Calculated properties

[DFT (LDA)] Mg2Cd2Se2TeS (space group P1): ΔHf = -0.8 eV atom⁻¹
[r2SCAN+rVV10] L11 CuNi: mean density of states in a window of roughly ±0.2 eV centred on EF = 0.782 states/eV per atom, mean carrier speed at the Fermi energy = 4.035 10⁵ m/s, spin polarisation near the Fermi level = -52.67 %, largest single-site spin moment (m_max) = 0.453 μB